MVS run on ordered AlP0.5As0.5 (C2/m), Ge_{P} defect, 1 of 12 replaced finished: average DOS within approximately ±0.4 eV of the Fermi level = 0.186 states/eV per atom
PBEsol run on copper aluminate spinel, N_{O} defect, 1 of 16 replaced finished: average DOS within approximately ±0.4 eV of the Fermi level = 0.477 states/eV per atom, spin polarisation near the Fermi level = -57.85 %, net spin magnetic moment per cell = 4.883 μ_B, highest spin moment of any atom = 0.693 μ_B
r2SCAN run on ordered In0.5Ga1.5BAs3 (Pm), Ge_{As} defect (site 3 of 6), 1 of 12 replaced finished: average DOS within approximately ±0.4 eV of the Fermi level = 0.142 states/eV per atom
HSE06 run on Mo6Ti2CN3 (C2), P_{N} defect (next to 6 Mo), 1 of 9 replaced finished: average DOS within approximately ±0.4 eV of the Fermi level = 0.375 states/eV per atom